Computed values

Sulfur-site carbon (CS) (4-fold site) in Nb3S4 (P63/m) (6.25% C substitution) was studied in HSE06, where its near-Fermi-level density of states (DOS, window half-width ≈ 0.4 eV) equals 0.185 states/eV per atom.

Copper-site gold (AuCu) in Al4Cu2Co (C2/m) (sublattice concentration 1/10) was studied in r2SCAN, where its near-Fermi-level density of states (DOS, window half-width ≈ 0.4 eV) equals 0.491 states/eV per atom.

Al6Cu (R-3) was studied in TM, where its near-Fermi-level density of states (DOS, window half-width ≈ 0.4 eV) equals 0.399 states/eV per atom.

A neutral missing scandium atom (VSc) (next to 1 As, 2 Se and 3 Te) in ordered Sc3AsTe1.5Se0.5 (C2/m) (36-site supercell) was studied in r2SCAN, where its near-Fermi-level density of states (DOS, window half-width ≈ 0.4 eV) equals 0.462 states/eV per atom.

Titanium-site hafnium (HfTi) in TaTi2ZrGe2 (P4mm) (sublattice concentration 1/8) was studied in optB88-vdW, where its near-Fermi-level density of states (DOS, window half-width ≈ 0.4 eV) equals 0.710 states/eV per atom.

Within PBEsol, silicon-site indium (InSi) (5-fold site) in GaPt4Ca2Si3 (C222) (sublattice concentration 1/9) is found to have a near-Fermi-level density of states (DOS, window half-width ≈ 0.4 eV) of 0.430 states/eV per atom.

Within HSE06, indium-site ruthenium (RuIn) in Ni3Sn-type InNi3 (sublattice concentration 1/6) (remark: doubtful: the cells may be in different spin or electronic states, so their differences needn't come from the stated change) is found to have a near-Fermi-level density of states (DOS, window half-width ≈ 0.4 eV) of 0.273 states/eV per atom, a spin polarisation of the electronic states near the Fermi level of -14.90 %, a net spin magnetization integrated over the cell of 15.59 μB and a largest atomic spin magnetic moment of 1.935 μB.

Within PBEsol, Ta5Ti2 (I4/mmm) is found to have a near-Fermi-level density of states (DOS, window half-width ≈ 0.4 eV) of 1.536 states/eV per atom.